DFT results

triclinic CoF12P2 (No. 2) by HSE -> calculated direct gap Eg^dir 5.35 eV
tetragonal Fe2GaMn (No. 139) by r²SCAN -> relative change in magnetic moment per unit volumetric strain, (dM/M)/(dV/V) 0.95, B 114 GPa